Simulation summary

DFT-r2SCAN run on Hf4NbN4 in I4/m, species: O2 finished: energy liberated on incorporation of O2 = 10.73 eV per molecule, first-step gravimetric O2 capacity = 1.9 %
DFT-r2SCAN run on Sc3Ge4 in Cmcm, species: O2 finished: energy liberated on incorporation of O2 = 10.47 eV per molecule, first-step gravimetric O2 capacity = 16.9 %
DFT-r2SCAN run on Ni5Ge3 in C2/c, species: O2 finished: energy liberated on incorporation of O2 = 5.06 eV per molecule, first-step gravimetric O2 capacity = 8.3 %
DFT-r2SCAN run on Hf3Ir in I-42m, species: O2 finished: energy liberated on incorporation of O2 = 11.98 eV per molecule, first-step gravimetric O2 capacity = 0.4 %
DFT-r2SCAN run on Ru3Ir7 in C2/m, species: O2 finished: energy liberated on incorporation of O2 = 3.51 eV per molecule, first-step gravimetric O2 capacity = 3.1 %
DFT-r2SCAN run on ZrAl3-type MgPd3, species: O2 finished: energy liberated on incorporation of O2 = 8.49 eV per molecule, first-step gravimetric O2 capacity = 1.9 %
DFT-r2SCAN run on perovskite Ti3AlC, species: O2 finished: energy liberated on incorporation of O2 = 11.61 eV per molecule, first-step gravimetric O2 capacity = 2.5 %
DFT-r2SCAN run on Lu3Pt5 in P-62m, species: O2 finished: energy liberated on incorporation of O2 = 10.16 eV per molecule, first-step gravimetric O2 capacity = 2.1 %